Computed values

- PdCd2 (I4/mcm), on the lattice of PdIn2: LDA density of states within about 0.4 eV of the Fermi level 0.317 states/eV per atom
- IrBa2H5 (I4mm): MACE-MPA-0 (machine-learned potential) shear modulus (Hill average) 17.23 GPa, Young's modulus (Hill average) 44.42 GPa, elastic constant C11 50.86 GPa, elastic constant C12 26.32 GPa, elastic constant C13 23.74 GPa, elastic constant C33 68.09 GPa
- In2Ba2O5 (P4/mmm): TM energy of formation -2.18 eV/atom
- ZnCdTe2 (I-42d): r²SCAN volume 31.7 Å³/atom